Relaxed structures from a DFT study of interstitial H near the interface of Hf0.5Zr0.5O2/SiO2 on Si(001)

They can include metastable forms and reference structures, such as a clean host or a free molecule. Learned potentials proposed many of the starting structures, and made any amorphous part.

A periodic cell (H5Hf17O130Si122Zr16, charge +1), relaxed in HSE06:
290
Lattice="10.8885 0 0 0 10.8885 0 1.0861 -0.355 38.0228" pbc="T T T"
O 2.858 2.718 0.145
O 8.326 8.106 0.21
Si 4.032 3.843 0.301
Si 9.464 9.262 0.285
Si 1.599 1.722 0.427
Si 2.01 7.053 0.395
Si 4.107 9.387 0.442
Si 7.208 6.968 0.514
Si 7.511 1.797 0.595
Si 9.178 3.571 0.632
Si 2.83 0.05 1.635
Si 0.245 8.145 1.563
Si 8.483 0.013 1.73
Si 5.672 2.777 1.674
Si 3.03 5.456 1.73
Si 8.31 5.383 1.817
Si 5.637 8.19 1.758
Si 0.107 2.756 1.861
Si 4.271 1.376 2.996
Si 9.788 6.792 3.015
Si 1.531 9.53 3.017
Si 1.562 4.153 3.081
Si 4.346 6.797 3.141
Si 7.036 9.568 3.063
Si 9.787 1.29 3.204
Si 6.926 4.102 3.175
Si 5.632 0.024 4.397
Si 2.929 2.739 4.391
Si 8.353 2.704 4.448
Si 2.916 8.186 4.397
Si 8.407 8.164 4.384
Si 0.218 5.486 4.453
Si 0.258 10.835 4.509
Si 5.646 5.465 4.551
Si 1.608 1.372 5.802
Si 6.984 1.362 5.793
Si 4.252 4.08 5.817
Si 9.735 4.089 5.786
Si 1.571 6.844 5.794
Si 7.061 6.835 5.818
Si 4.287 9.541 5.775
Si 9.736 9.496 5.81
Si 8.364 -0.002 7.125
Si 0.216 2.728 7.144
Si 5.64 2.729 7.15
Si 2.912 5.472 7.147
Si 5.665 8.191 7.15
Si 2.954 0.017 7.171
Si 8.396 5.449 7.175
Si 0.209 8.158 7.175
Si 4.316 1.38 8.537
Si 9.718 1.362 8.487
Si 1.563 4.116 8.504
Si 7.002 4.082 8.509
Si 4.296 6.81 8.503
Si 9.747 6.808 8.55
Si 1.573 9.529 8.51
Si 7.029 9.549 8.516
Si 11.059 -0.019 9.839
Si 2.956 2.786 9.849
Si 5.696 0.027 9.881
Si 8.351 2.709 9.864
Si 5.65 5.447 9.87
Si 11.102 5.444 9.898
Si 2.954 8.182 9.868
Si 8.371 8.18 9.888
Si 1.562 1.382 11.086
Si 9.689 4.086 11.209
Si 1.589 6.823 11.231
Si 6.99 6.818 11.229
Si 4.355 9.539 11.21
Si 7.03 1.363 11.3
Si 4.32 4.108 11.284
Si 9.71 9.542 11.277
Si 2.968 0.089 12.414
Si 11.064 2.658 12.45
Si 2.971 5.519 12.618
Si 8.341 5.466 12.581
Si 5.684 8.184 12.639
Si 11.113 8.178 12.588
Si 8.335 -0.033 12.708
Si 5.68 2.734 12.669
Si 1.536 4.044 13.726
Si 1.67 9.61 13.761
Si 4.281 1.316 13.941
Si 9.784 1.331 13.949
Si 9.732 6.821 13.938
Si 7.017 4.13 14.038
Si 4.261 6.925 14.061
Si 7.005 9.484 14.159
Si 2.627 2.516 15.082
Si 10.937 5.188 15.074
Si 0.562 0.191 15.175
Si 8.73 2.984 15.206
Si 3.288 8.782 15.228
Si 5.101 10.403 15.241
Si 5.863 5.778 15.324
Si 8.243 7.855 15.467
O 1.57 1.394 15.625
O 9.845 4.097 15.695
O 7.068 6.775 15.795
H 0.828 5.814 16.165
O 3.055 3.313 16.438
H 5.377 -0.06 16.644
O 8.18 2.236 16.558
O 11.213 10.262 16.589
O 5.126 5.412 16.737
O 2.51 8.673 16.71
O 8.923 8.121 16.96
Si 1.304 9.382 17.545
Si 7.879 2.764 18.048
Si 2.596 3.395 17.978
O 6.504 3.607 17.978
O 10.041 5.953 18.023
O 1.083 4.014 18.117
Si 5.314 4.683 18.148
Si 9.798 7.545 18.196
O 11.246 8.269 18.258
O 2.654 1.927 18.635
O 9.248 3.507 18.556
O 3.834 4.22 18.657
Si 10.519 4.537 18.662
O 1.971 10.27 18.73
O 7.472 1.554 19.02
O 5.902 5.631 19.333
Si 2.063 0.766 19.561
O 9.04 7.799 19.65
O 11.45 1.252 19.969
O 6.638 10.114 19.992
O 10.749 4.813 20.241
Si 7.521 0.572 20.277
O 9.109 0.238 20.465
Si 6.387 5.246 20.824
O 2.923 0.586 20.917
Si 10.345 1.04 21.09
O 7.835 4.598 21.087
Si 9.219 8.027 21.243
H 1.197 7.541 21.279
Hf 6.022 8.847 21.332
O 5.328 4.189 21.493
O 6.397 6.717 21.541
O 10.507 8.85 21.619
O 7.08 1.203 21.69
O 3.286 5.741 21.676
Zr 9.718 4.491 21.824
O 4.149 8.248 21.796
O 10.015 2.432 21.922
O 9.32 6.617 22.1
O 1.603 7.622 22.146
O 7.905 8.649 22.056
O 2.894 3.143 22.217
Si 3.933 4.358 22.243
O 10.896 0.269 22.41
Si 3.146 7.163 22.385
O 5.381 10.284 22.63
Hf 3.152 1.052 22.812
O 11.292 4.811 23.173
Zr 11.519 9.344 23.279
O 2.537 9.935 23.302
Zr 7.595 6.662 23.378
Hf 6.58 0.868 23.58
O 4.895 1.954 23.622
O 1.562 1.822 23.714
O 3.847 4.634 23.885
O 6.475 5.047 23.871
Hf 10.409 1.588 24.002
O 8.399 1.999 24.048
O 8.859 4.889 23.975
O 3.343 7.245 24.027
O 5.866 7.639 24.091
Hf 1.849 3.835 24.205
Zr 4.443 9.235 24.207
O 11.486 7.838 24.676
Zr 10.421 6.021 24.79
O 8.738 7.467 24.839
O 10.645 10.64 24.803
O 6.234 10.176 24.95
O 3.698 0.317 25.087
Zr 7.499 3.638 25.08
Hf 5.053 5.937 25.052
O 11.008 3.092 25.3
O 1.397 5.495 25.48
O 6.574 1.7 25.578
Zr 4.542 2.203 25.778
O 2.706 3.009 25.921
O 5.575 4.034 25.973
Hf 2.14 7.317 26.09
O 3.688 8.771 26.079
O 6.714 6.273 26.37
O 3.752 6.065 26.553
O 8.623 9.772 26.585
O 9.809 6.015 26.666
Zr 6.822 -0.24 26.836
O 1.464 0.785 26.915
Hf 8.31 7.593 26.856
O 1.257 9.124 26.928
Hf 10.523 10.454 26.888
O 7.99 3.762 26.968
Zr 3.011 10.472 26.984
O 9.939 1.486 27.107
Hf 0.936 2.728 27.224
O 4.706 0.877 27.379
O 6.532 8.805 27.625
Zr 6.512 4.933 27.967
O 1.9 6.881 28.108
O 9.961 7.935 28.113
O 7.278 1.156 28.239
O 10.397 3.933 28.259
O 2.266 3.763 28.376
Hf 8.884 2.519 28.471
O 4.926 3.666 28.506
Zr 3.366 5.474 28.57
O 8.031 6.19 28.602
Hf 9.963 5.869 28.841
O 5.214 6.406 28.903
O 2.766 9.718 28.948
O 10.615 10.343 28.941
Zr 11.709 8.517 29.07
Zr 5.615 1.897 29.287
O 0.917 1.876 29.42
O 7.312 3.482 29.48
Hf 5.782 8.339 29.472
O 5.413 10.472 29.692
O 3.743 1.509 29.951
O 11.082 6.936 30.191
O 9.265 1.88 30.342
Hf 2.356 2.966 30.284
O 2.9 5.095 30.434
O 7.385 8.215 30.462
Hf 3.621 10.37 30.595
Zr 10.892 0.499 30.68
O 9.562 4.674 30.814
O 4.423 8.487 30.965
O 0.89 9.366 30.972
O 5.851 2.519 31.324
Zr 7.93 3.263 31.507
O 1.972 0.865 31.669
O 1.061 3.692 31.727
Si 10.59 4.51 32.043
Si 7.728 8.419 32.028
O 3.512 3.385 32.133
O 7.084 4.955 32.171
O 2.415 7.218 32.339
O 9.189 7.86 32.271
Hf 11.176 7.872 32.253
O 9.889 0.133 32.376
O 7.488 9.968 32.391
Si 4.835 2.608 32.603
Zr 2.528 5.19 32.57
O 7.812 1.717 32.705
O 11.245 5.822 32.698
O 3.22 9.85 32.756
O 6.524 7.613 32.852
Si 8.415 0.261 33.024
O 4.269 1.121 32.951
O 4.752 5.973 33.044
Si 2.759 0.485 33.069
Hf 4.072 7.966 33.053
O 9.778 3.607 33.151
Si 6.398 5.964 33.199
O 5.432 3.32 33.936
O 11.188 8.728 34.027
O 1.935 0.789 34.383
O 2.453 5.243 34.509
O 8.255 0.081 34.638
O 7.205 5.855 34.603
Si 9.997 3.444 34.822
O 3.426 7.648 34.897
O 11.521 2.885 35.154
O 8.801 2.51 35.322
O 9.272 7.467 35.334
O 3.49 2.538 35.405
O 9.643 4.915 35.368
Si 1.964 1.95 35.534
Si 5.114 2.8 35.473
Si 2.459 6.492 35.545
Si 10.758 8.153 35.469
O 6.208 1.583 35.599
Si 8.499 6.066 35.58
Si 7.818 1.257 35.66
O 11.838 7.004 35.811
O 5.438 3.801 36.713
O 10.811 9.228 36.706
O 1.882 1.258 36.99
O 2.884 5.922 36.997
O 7.88 6.001 37.072
O 8.163 0.815 37.157
H 10.727 3.626 37.313
H 5.838 9.603 37.251
O 4.107 7.903 37.986

A periodic cell (H5Hf17O130Si122Zr16, net moment 1 μB), relaxed in HSE06:
290
Lattice="10.8885 0 0 0 10.8885 0 1.0861 -0.355 38.0228" pbc="T T T"
O 2.867 2.71 0.167
O 8.331 8.099 0.223
Si 4.042 3.837 0.296
Si 9.474 9.252 0.272
Si 1.607 1.713 0.43
Si 2.018 7.042 0.38
Si 4.116 9.379 0.432
Si 7.214 6.959 0.508
Si 7.519 1.786 0.586
Si 9.188 3.561 0.627
Si 0.257 8.136 1.549
Si 2.841 0.041 1.629
Si 8.497 0.005 1.72
Si 5.684 2.772 1.666
Si 3.04 5.451 1.721
Si 8.32 5.373 1.81
Si 5.646 8.183 1.751
Si 0.115 2.749 1.861
Si 4.285 1.369 2.986
Si 9.8 6.784 3.002
Si 1.542 9.52 3.006
Si 1.574 4.148 3.072
Si 4.355 6.791 3.131
Si 7.048 9.562 3.051
Si 9.796 1.281 3.198
Si 6.938 4.094 3.167
Si 5.645 0.018 4.386
Si 2.942 2.732 4.379
Si 8.363 2.696 4.44
Si 0.229 5.481 4.441
Si 2.927 8.18 4.387
Si 8.419 8.157 4.37
Si 5.658 5.459 4.539
Si 0.271 10.827 4.497
Si 1.621 1.366 5.788
Si 6.995 1.355 5.782
Si 4.264 4.074 5.804
Si 9.748 4.083 5.772
Si 1.583 6.838 5.781
Si 7.073 6.83 5.804
Si 4.3 9.535 5.762
Si 9.748 9.489 5.796
Si 8.378 -0.009 7.11
Si 0.229 2.723 7.129
Si 5.651 2.724 7.136
Si 2.924 5.467 7.133
Si 5.678 8.186 7.134
Si 2.968 0.013 7.155
Si 8.409 5.443 7.159
Si 0.222 8.152 7.161
Si 4.328 1.376 8.522
Si 9.732 1.355 8.47
Si 1.576 4.111 8.488
Si 7.016 4.077 8.492
Si 4.311 6.806 8.486
Si 9.76 6.802 8.533
Si 1.587 9.524 8.492
Si 7.043 9.543 8.5
Si 11.076 -0.024 9.82
Si 8.365 2.702 9.845
Si 2.968 2.783 9.833
Si 2.97 8.18 9.85
Si 5.711 0.024 9.862
Si 5.665 5.442 9.85
Si 11.114 5.438 9.88
Si 8.386 8.174 9.87
Si 1.574 1.379 11.069
Si 9.701 4.077 11.189
Si 1.604 6.819 11.206
Si 7.006 6.811 11.209
Si 4.371 9.539 11.191
Si 7.043 1.359 11.282
Si 4.334 4.106 11.264
Si 9.727 9.536 11.255
Si 2.988 0.095 12.394
Si 11.074 2.651 12.434
Si 2.984 5.518 12.594
Si 8.352 5.453 12.56
Si 5.701 8.181 12.613
Si 11.132 8.174 12.563
Si 8.353 -0.038 12.683
Si 5.694 2.733 12.65
Si 1.554 4.038 13.698
Si 1.688 9.613 13.731
Si 4.297 1.323 13.928
Si 9.789 1.328 13.936
Si 9.754 6.805 13.902
Si 7.025 4.126 14.024
Si 4.274 6.927 14.03
Si 7.03 9.476 14.128
Si 10.956 5.176 15.05
Si 0.579 0.193 15.146
Si 2.643 2.53 15.077
Si 8.73 2.975 15.203
Si 3.32 8.796 15.19
Si 5.133 10.407 15.209
Si 5.862 5.777 15.304
Si 8.265 7.834 15.422
O 1.584 1.398 15.592
O 9.862 4.082 15.649
O 7.078 6.77 15.746
H 0.866 5.795 16.129
O 3.045 3.343 16.425
O 11.232 10.255 16.546
H 5.408 -0.067 16.614
O 8.173 2.249 16.556
O 5.111 5.44 16.711
O 2.565 8.713 16.674
O 8.971 8.072 16.896
Si 1.333 9.386 17.506
O 6.593 3.744 17.946
O 10.117 5.889 17.945
Si 2.641 3.394 17.989
Si 7.902 2.806 18.054
Si 5.35 4.751 18.145
Si 9.867 7.477 18.111
O 1.142 4.014 18.191
O 11.305 8.22 18.151
O 9.314 3.469 18.532
O 2.707 1.902 18.581
O 3.897 4.206 18.646
Si 10.557 4.518 18.709
O 1.951 10.277 18.705
O 7.412 1.639 19.029
O 5.878 5.759 19.298
Si 2.078 0.778 19.537
O 9.145 7.707 19.577
O 0.594 1.308 19.936
O 6.682 10.151 19.917
Si 7.537 0.605 20.251
O 10.679 4.831 20.284
O 9.136 0.323 20.365
Si 6.426 5.447 20.793
O 2.942 0.581 20.874
O 7.823 4.676 20.963
Si 9.886 7.566 21.026
Si 10.365 1.075 21.05
H 1.058 7.338 21.332
O 6.488 6.964 21.436
Hf 5.938 9.054 21.353
O 5.352 4.456 21.525
O 7.057 1.159 21.681
O 3.157 5.811 21.693
O 9.996 2.447 21.892
Zr 9.611 4.473 21.894
O 10.113 8.895 21.868
O 1.597 7.842 22
O 4.169 8.274 22.008
O 3.004 3.163 22.159
Si 3.923 4.464 22.22
O 9.197 6.587 22.171
O 10.918 0.294 22.355
Si 3.043 7.227 22.431
O 5.011 10.538 22.629
O 7.3 9.121 22.683
Hf 3.232 1.049 22.77
O 11.344 4.866 23.133
Zr 11.423 9.364 23.302
O 2.436 9.992 23.34
Zr 7.45 7.167 23.389
Hf 6.577 0.765 23.584
O 1.582 1.869 23.639
O 4.956 2.004 23.692
O 3.86 4.7 23.863
O 6.669 5.292 23.919
Hf 10.416 1.617 23.952
O 8.384 1.891 24.024
O 9.031 4.538 24.018
O 3.168 7.272 24.067
Hf 1.864 3.844 24.175
Zr 4.306 9.27 24.205
O 5.69 7.671 24.298
O 11.409 7.801 24.655
O 10.624 -0.205 24.796
Zr 10.363 5.944 24.793
O 8.709 7.407 24.907
Zr 7.515 3.602 25.031
O 6.107 10.155 24.974
O 3.638 0.35 25.125
Hf 5.078 5.903 25.091
O 11.051 3.066 25.287
O 1.337 5.464 25.512
O 6.604 1.635 25.609
Zr 4.557 2.183 25.777
O 2.73 3.024 25.909
O 5.601 4.018 25.916
Hf 2.076 7.309 26.054
O 3.596 8.787 26.093
O 6.669 6.286 26.494
O 3.715 6.066 26.556
O 8.605 9.743 26.578
O 9.785 5.991 26.702
Zr 6.795 -0.247 26.819
O 1.438 0.792 26.944
Hf 8.285 7.563 26.919
O 1.19 9.117 26.932
Hf 10.49 10.467 26.873
O 7.974 3.729 26.952
Zr 2.988 10.481 26.992
O 9.928 1.497 27.098
Hf 0.936 2.737 27.186
O 4.716 0.833 27.401
O 6.521 8.799 27.663
Zr 6.511 4.898 27.981
O 1.855 6.869 28.111
O 9.921 7.905 28.172
O 7.277 1.113 28.263
O 10.395 3.908 28.272
O 2.26 3.75 28.377
Hf 8.869 2.504 28.455
O 4.927 3.608 28.467
Zr 3.331 5.483 28.544
O 8.03 6.132 28.665
Hf 9.967 5.842 28.856
O 5.179 6.376 28.937
O 10.583 10.338 28.94
O 2.737 9.696 28.955
Zr 11.682 8.509 29.061
Zr 5.605 1.853 29.276
O 0.908 1.862 29.458
O 7.298 3.448 29.49
Hf 5.756 8.313 29.478
O 5.385 10.446 29.728
O 3.727 1.486 29.962
O 11.084 6.921 30.218
O 9.247 1.865 30.348
Hf 2.355 2.955 30.277
O 2.883 5.082 30.435
O 7.362 8.197 30.473
Hf 3.586 10.347 30.599
Zr 10.875 0.489 30.672
O 9.559 4.642 30.838
O 4.395 8.462 30.982
O 11.769 9.356 30.972
O 5.846 2.489 31.332
Zr 7.922 3.234 31.493
O 1.969 0.838 31.693
O 1.066 3.673 31.745
Si 7.718 8.407 32.03
O 3.513 3.372 32.137
Si 10.591 4.484 32.059
O 7.087 4.934 32.179
Hf 11.168 7.85 32.231
O 9.179 7.851 32.281
O 9.887 0.123 32.391
O 2.405 7.202 32.352
O 7.481 9.956 32.402
Si 4.832 2.59 32.605
Zr 2.522 5.174 32.551
O 7.808 1.707 32.73
O 11.237 5.801 32.714
O 3.226 9.834 32.785
O 6.521 7.599 32.866
Si 8.412 0.249 33.027
O 4.263 1.116 32.994
O 4.752 5.955 33.048
Hf 4.069 7.949 33.045
Si 2.758 0.467 33.085
O 9.791 3.58 33.177
Si 6.397 5.947 33.197
O 5.43 3.308 33.941
O 11.194 8.704 34.023
O 1.935 0.772 34.405
O 2.452 5.22 34.507
O 8.253 0.063 34.647
O 7.205 5.837 34.608
Si 10.001 3.426 34.833
O 3.429 7.631 34.906
O 11.523 2.871 35.185
O 9.277 7.449 35.346
O 3.492 2.526 35.433
O 8.81 2.493 35.353
O 9.643 4.895 35.391
Si 1.967 1.936 35.542
Si 5.116 2.789 35.47
Si 2.462 6.471 35.532
Si 10.767 8.131 35.458
O 6.21 1.573 35.615
Si 8.5 6.049 35.576
Si 7.819 1.241 35.66
O 11.844 6.986 35.828
O 5.442 3.792 36.715
O 10.815 9.213 36.699
O 1.887 1.244 37.005
O 2.892 5.904 36.993
O 7.879 5.993 37.075
O 8.159 0.791 37.163
H 5.848 9.596 37.245
H 10.75 3.625 37.317
O 4.117 7.895 37.985

A periodic cell (H5Hf17O130Si122Zr16, charge -1), relaxed in HSE06:
290
Lattice="10.8885 0 0 0 10.8885 0 1.0861 -0.355 38.0228" pbc="T T T"
O 2.856 2.703 0.196
O 8.319 8.096 0.245
Si 4.029 3.831 0.31
Si 9.462 9.249 0.274
Si 1.592 1.707 0.44
Si 2.005 7.036 0.378
Si 4.106 9.375 0.447
Si 7.199 6.955 0.514
Si 7.504 1.779 0.587
Si 9.174 3.553 0.638
Si 2.825 0.033 1.641
Si 0.243 8.128 1.552
Si 8.481 -0.002 1.725
Si 5.671 2.761 1.676
Si 3.021 5.445 1.728
Si 8.302 5.365 1.818
Si 5.632 8.174 1.764
Si 0.098 2.739 1.874
Si 4.271 1.358 2.996
Si 9.785 6.774 3.007
Si 1.526 9.507 3.014
Si 1.558 4.138 3.081
Si 4.337 6.779 3.141
Si 7.035 9.553 3.061
Si 9.779 1.269 3.207
Si 6.923 4.082 3.178
Si 5.629 0.004 4.396
Si 2.925 2.719 4.388
Si 0.211 5.467 4.45
Si 8.404 8.144 4.378
Si 2.91 8.166 4.398
Si 8.347 2.682 4.451
Si 5.639 5.445 4.548
Si 0.253 10.811 4.506
Si 1.604 1.349 5.796
Si 6.979 1.338 5.794
Si 4.246 4.058 5.815
Si 9.732 4.067 5.783
Si 1.565 6.82 5.792
Si 7.057 6.814 5.812
Si 4.284 9.519 5.773
Si 9.732 9.472 5.807
Si 8.359 -0.03 7.123
Si 0.212 2.703 7.139
Si 5.633 2.705 7.146
Si 2.905 5.447 7.145
Si 5.66 8.167 7.145
Si 2.949 -0.005 7.165
Si 8.39 5.424 7.169
Si 11.091 8.132 7.171
Si 9.714 1.335 8.481
Si 4.312 1.354 8.531
Si 1.558 4.088 8.501
Si 6.997 4.057 8.502
Si 4.293 6.784 8.498
Si 9.742 6.779 8.544
Si 1.569 9.503 8.501
Si 7.026 9.519 8.515
Si 11.055 -0.049 9.83
Si 2.955 2.76 9.844
Si 5.69 -0.001 9.875
Si 8.344 2.68 9.854
Si 5.646 5.419 9.865
Si 11.094 5.414 9.893
Si 8.364 8.143 9.886
Si 2.95 8.157 9.858
Si 1.561 1.35 11.072
Si 9.676 4.055 11.201
Si 1.587 6.795 11.217
Si 6.985 6.78 11.233
Si 4.351 9.508 11.203
Si 7.023 1.335 11.291
Si 4.319 4.081 11.281
Si 9.707 9.506 11.266
Si 2.965 0.059 12.405
Si 11.057 2.624 12.426
Si 8.327 5.418 12.591
Si 2.969 5.497 12.608
Si 11.111 8.142 12.577
Si 5.675 8.152 12.634
Si 8.327 -0.071 12.687
Si 5.678 2.706 12.668
Si 1.527 4.016 13.692
Si 1.673 9.573 13.746
Si 4.276 1.287 13.931
Si 9.785 1.286 13.915
Si 9.728 6.783 13.924
Si 7.007 4.081 14.066
Si 4.257 6.895 14.063
Si 7.002 9.452 14.145
Si 2.616 2.499 15.057
Si 10.931 5.145 15.057
Si 0.557 0.152 15.154
Si 8.733 2.904 15.206
Si 3.289 8.76 15.227
Si 5.103 10.379 15.232
Si 5.847 5.745 15.344
Si 8.245 7.826 15.451
O 1.557 1.369 15.564
O 9.845 4.038 15.641
O 7.072 6.741 15.743
H 0.839 5.766 16.135
O 3.01 3.314 16.398
O 8.247 2.095 16.538
H 5.388 -0.078 16.628
O 11.212 10.24 16.561
O 2.51 8.676 16.69
O 5.107 5.433 16.755
O 8.932 8.103 16.914
Si 1.299 9.368 17.547
O 6.435 3.466 17.665
O 10.042 5.926 17.944
Si 7.837 2.708 17.991
Si 2.551 3.371 17.953
O 1.041 3.995 18.072
Si 5.319 4.562 18.1
Si 9.8 7.51 18.168
O 11.244 8.234 18.193
O 9.17 3.533 18.448
O 2.588 1.891 18.561
O 3.823 4.157 18.608
Si 10.469 4.513 18.634
O 1.942 10.267 18.718
O 7.409 1.622 19.072
O 6.043 5.306 19.32
H 5.48 7.924 19.275
Si 1.998 0.773 19.556
O 9.03 7.754 19.585
O 11.367 1.244 19.897
O 6.545 10.247 20.107
O 10.669 4.754 20.203
Si 7.455 0.657 20.37
O 9.042 0.315 20.52
O 2.839 0.654 20.91
Si 6.368 5.065 20.879
Hf 5.892 8.583 20.922
Si 10.336 1.05 21.104
O 7.816 4.455 21.199
Si 9.155 8.002 21.192
O 5.235 4.09 21.523
O 6.298 6.553 21.52
O 10.31 8.96 21.618
O 3.336 5.855 21.717
O 7.034 1.348 21.751
O 10.039 2.447 21.938
Zr 9.721 4.501 21.867
O 7.736 8.505 21.868
O 4.216 8.361 22.026
O 9.297 6.604 22.058
O 1.609 7.798 22.138
O 2.801 3.231 22.252
Si 3.868 4.425 22.284
O 10.973 0.298 22.387
Si 3.057 7.273 22.432
O 4.97 -0.169 22.738
Hf 3.196 1.057 22.822
O 11.279 4.844 23.202
Zr 0.663 9.265 23.151
Zr 7.542 6.709 23.334
O 2.503 10.042 23.41
Hf 6.439 0.982 23.598
O 1.571 1.847 23.805
O 4.836 2.191 23.764
O 3.793 4.7 23.926
O 6.451 5.082 23.885
Hf 10.424 1.592 23.991
O 8.84 4.932 23.978
O 8.395 2.078 24.089
O 3.328 7.271 24.096
O 5.875 7.654 24.136
Zr 4.461 9.297 24.128
Hf 1.833 3.845 24.229
O 11.45 7.861 24.695
O 10.591 -0.211 24.81
Zr 10.409 6.058 24.792
O 8.701 7.487 24.828
O 6.298 10.194 24.848
Hf 5.028 5.996 25.049
Zr 7.507 3.681 25.071
O 3.735 0.421 25.194
O 10.969 3.128 25.326
O 1.362 5.533 25.522
O 6.548 1.717 25.633
Zr 4.517 2.297 25.865
O 2.668 3.079 25.992
O 5.588 4.106 26.012
Hf 2.138 7.374 26.04
O 3.681 8.834 26.05
O 6.683 6.327 26.415
O 3.743 6.103 26.581
O 8.603 9.783 26.602
O 9.747 6.033 26.67
Zr 6.812 -0.194 26.764
Hf 8.279 7.617 26.83
Hf 10.517 10.479 26.838
O 1.441 0.82 26.945
O 1.245 9.154 26.932
O 7.966 3.778 26.992
Zr 3.016 10.512 26.957
O 9.923 1.503 27.135
Hf 0.897 2.759 27.207
O 4.711 0.896 27.46
O 6.471 8.868 27.622
Zr 6.469 4.946 27.951
O 1.875 6.915 28.11
O 9.942 7.945 28.114
O 7.27 1.135 28.254
O 10.36 3.949 28.285
O 2.205 3.808 28.415
Hf 8.844 2.531 28.458
O 4.889 3.636 28.482
Zr 3.314 5.518 28.548
O 7.998 6.191 28.629
Hf 9.926 5.896 28.814
O 5.173 6.423 28.927
O 10.599 10.356 28.945
Zr 11.692 8.54 29.044
O 2.764 9.713 28.951
Zr 5.589 1.867 29.273
Hf 5.748 8.364 29.449
O 0.898 1.891 29.474
O 7.26 3.468 29.497
O 5.383 10.489 29.765
O 3.711 1.514 29.992
O 11.046 6.96 30.204
Hf 2.349 2.986 30.283
O 9.228 1.889 30.355
O 2.906 5.119 30.459
O 7.349 8.24 30.459
Hf 3.571 10.372 30.599
Zr 10.864 0.509 30.659
O 9.522 4.665 30.858
O 4.398 8.486 30.984
O 0.901 9.377 30.971
O 5.827 2.51 31.355
Zr 7.897 3.255 31.481
O 1.952 0.86 31.712
O 1.05 3.713 31.739
Si 7.699 8.441 32.016
Si 10.569 4.512 32.061
O 3.489 3.394 32.166
O 7.075 4.954 32.194
Hf 11.149 7.878 32.208
O 9.161 7.891 32.277
O 9.872 0.126 32.384
O 2.387 7.231 32.352
O 7.454 9.985 32.406
Zr 2.5 5.202 32.541
Si 4.812 2.614 32.619
O 7.808 1.737 32.746
O 11.216 5.833 32.712
O 3.221 9.857 32.801
O 6.513 7.622 32.86
Si 8.402 0.271 33.02
O 4.246 1.146 33.033
Hf 4.06 7.972 33.027
Si 2.745 0.487 33.094
O 4.743 5.981 33.059
O 9.801 3.601 33.198
Si 6.386 5.975 33.197
O 5.413 3.331 33.961
O 11.181 8.713 34.023
O 1.922 0.784 34.422
O 2.436 5.237 34.508
O 8.251 0.079 34.646
O 7.193 5.865 34.615
Si 9.998 3.444 34.843
O 3.424 7.652 34.909
O 11.517 2.886 35.216
O 8.811 2.507 35.377
O 9.631 4.908 35.414
O 9.269 7.461 35.364
O 3.483 2.535 35.467
Si 5.106 2.8 35.478
Si 2.458 6.49 35.523
Si 10.761 8.141 35.454
O 6.206 1.589 35.627
Si 1.958 1.946 35.555
Si 8.488 6.063 35.58
Si 7.815 1.254 35.657
O 11.842 7.008 35.845
O 5.431 3.792 36.737
O 10.797 9.219 36.708
O 1.874 1.245 37.019
O 2.887 5.911 36.989
O 7.862 6.002 37.081
O 8.148 0.792 37.164
H 10.744 3.624 37.335
H 5.842 9.595 37.263
O 4.107 7.892 38.004
